{"formula": "amorphous InGaZnO4 quenched at 3 K/ps", "case": "O atom (bonded to 2 Ga and 1 Zn; 3.04 Å from the defect) at interstitial H (charge +1; as a hydroxyl; nearest metals Ga at 2.3 Å, Ga at 2.4 Å, In at 2.6 Å, Ga at 3.0 Å and Ga at 3.0 Å)", "xc": "r2SCAN meta-GGA", "remark": "not checked against measurements; a learned potential made the glass; without the cell's charged background, about 0.2 eV higher per unit of positive charge; with the core hole its sign may differ", "ΔEB(O 1s, initial state) with respect to the pristine-film O average [eV]": 0.35, "O 1s binding energy shift without final-state effects, relative to the same atom in the absence of the defect [eV]": 0.18}